{"formula": "an isolated pair of neutral Ag and Hg atoms", "case": "lowest electronic state found, relative to the separate atoms", "xc": "scalar-relativistic Hartree-Fock", "remark": "not checked against measurements", "interatomic potential at 0.9 Å [eV]": 489.9, "interatomic potential at 1 Å [eV]": 313.8, "interatomic potential at 1.1 Å [eV]": 205.1, "interatomic potential at 1.2 Å [eV]": 135.4, "interatomic potential at 1.3 Å [eV]": 91.23, "interatomic potential at 1.4 Å [eV]": 61.64}
{"formula": "isolated neutral H–Si diatomic system", "case": "most stable electronic state found, E = 0 for the dissociated atoms", "xc": "scalar-relativistic CCSD(T)", "remark": "not checked against measurements", "interatomic potential at 0.25 Å [eV]": 233.4, "interatomic potential at 0.3 Å [eV]": 163.1, "interatomic potential at 0.35 Å [eV]": 120.2, "interatomic potential at 0.4 Å [eV]": 91.98, "interatomic potential at 0.45 Å [eV]": 71.93, "interatomic potential at 0.5 Å [eV]": 56.75}
{"formula": "isolated neutral As–Hf diatomic system", "case": "most stable electronic state found, E = 0 for the dissociated atoms", "xc": "scalar-relativistic Hartree-Fock", "remark": "not checked against measurements; lacks spin-orbit coupling, which matters here", "interatomic potential at 1.6 Å [eV]": 15.01, "interatomic potential at 1.8 Å [eV]": 5.539, "interatomic potential at 2 Å [eV]": 1.313, "interatomic potential at 2.2 Å [eV]": -0.165}
{"formula": "isolated neutral He–Rh diatomic system", "case": "most stable electronic state found, E = 0 for the dissociated atoms", "xc": "scalar-relativistic MP2", "remark": "not checked against measurements", "interatomic potential at 2.4 Å [eV]": 0.168, "interatomic potential at 2.6 Å [eV]": 0.109, "interatomic potential at 2.8 Å [eV]": 0.056}
{"formula": "isolated neutral C–Bi diatomic system", "case": "most stable electronic state found, E = 0 for the dissociated atoms", "xc": "scalar-relativistic CCSD(T)", "remark": "not checked against measurements; lacks spin-orbit coupling, which matters here", "interatomic potential at 0.8 Å [eV]": 170.5, "interatomic potential at 0.9 Å [eV]": 107.0, "interatomic potential at 1 Å [eV]": 67.90, "interatomic potential at 1.1 Å [eV]": 42.75, "interatomic potential at 1.2 Å [eV]": 26.14, "interatomic potential at 1.3 Å [eV]": 15.09}
{"formula": "isolated neutral Rb–Pd diatomic system", "case": "most stable electronic state found, E = 0 for the dissociated atoms", "xc": "scalar-relativistic r²SCAN", "remark": "not checked against measurements", "interatomic potential at 2.2 Å [eV]": -0.980, "interatomic potential at 2.4 Å [eV]": -1.383}
{"formula": "an isolated pair of neutral Ti and Pt atoms", "case": "lowest electronic state found, relative to the separate atoms", "xc": "scalar-relativistic r²SCAN", "remark": "not checked against measurements", "interatomic potential at 0.3 Å [eV]": 9616.6, "interatomic potential at 0.35 Å [eV]": 6432.5, "interatomic potential at 0.4 Å [eV]": 4401.9, "interatomic potential at 0.45 Å [eV]": 3090.8, "interatomic potential at 0.5 Å [eV]": 2230.3, "interatomic potential at 0.6 Å [eV]": 1233.5}
{"formula": "isolated neutral He–F diatomic system", "case": "most stable electronic state found, E = 0 for the dissociated atoms", "xc": "scalar-relativistic LDA", "remark": "not checked against measurements", "interatomic potential at 0.6 Å [eV]": 23.49, "interatomic potential at 0.7 Å [eV]": 14.68, "interatomic potential at 0.8 Å [eV]": 9.782, "interatomic potential at 0.9 Å [eV]": 6.367, "interatomic potential at 1 Å [eV]": 3.943, "interatomic potential at 1.1 Å [eV]": 2.331}
{"formula": "isolated neutral As–Mo diatomic system", "case": "most stable electronic state found, E = 0 for the dissociated atoms", "xc": "scalar-relativistic r²SCAN", "remark": "not checked against measurements", "interatomic potential at 2.2 Å [eV]": -2.551}
{"formula": "isolated neutral Al–Ca diatomic system", "case": "most stable electronic state found, E = 0 for the dissociated atoms", "xc": "scalar-relativistic PBE0", "remark": "not checked against measurements", "interatomic potential at 0.15 Å [eV]": 9318.5, "interatomic potential at 0.2 Å [eV]": 5354.9, "interatomic potential at 0.25 Å [eV]": 3366.2, "interatomic potential at 0.3 Å [eV]": 2288.4, "interatomic potential at 0.35 Å [eV]": 1652.2, "interatomic potential at 0.4 Å [eV]": 1183.0}
{"formula": "isolated neutral Al–As diatomic system", "case": "most stable electronic state found, E = 0 for the dissociated atoms", "xc": "scalar-relativistic MP2", "remark": "not checked against measurements", "interatomic potential at 0.2 Å [eV]": 8196.2, "interatomic potential at 0.25 Å [eV]": 5140.8, "interatomic potential at 0.3 Å [eV]": 3360.5, "interatomic potential at 0.35 Å [eV]": 2272.0, "interatomic potential at 0.4 Å [eV]": 1591.1, "interatomic potential at 0.45 Å [eV]": 1154.1}
{"formula": "isolated neutral He–W diatomic system", "case": "most stable electronic state found, E = 0 for the dissociated atoms", "xc": "scalar-relativistic ωB97M-V", "remark": "not checked against measurements", "interatomic potential at 0.35 Å [eV]": 673.0, "interatomic potential at 0.4 Å [eV]": 476.2, "interatomic potential at 0.45 Å [eV]": 343.7, "interatomic potential at 0.5 Å [eV]": 252.3}